First-principles data

Q: What does transition-state theory on optB88-vdW//r²SCAN+rVV10 (no better than guessing on published processes) give for the initial uptake of RuO4 after the inhibitor pyridine (100 Pa; a full layer wherever it stays) on adsorbate-free Cu(111) against model SiOCH (methylated a-SiO2, 2.8 Si-bound CH3 and 1.4 OH per square nanometre) (precursor pressure of 10 Pa) (remark: r2SCAN+rVV10 missed its lab check on sticking probabilities; first steps on ideal surfaces, not a film's selectivity; one patch of a glass that a learned potential made; the slab may have a lower form; this approach missed its lab check on selectivity; uptake on Cu(111) is rough; uptake on SiOCH may be too low)?
A: The log10 of the Cu(111)/SiOCH uptake rate ratio at 150 °C is 12.0, the log10 of the Cu(111)/SiOCH uptake rate ratio at 250 °C is 10.5 and the log10 of the Cu(111)/SiOCH uptake rate ratio at 350 °C is 9.5.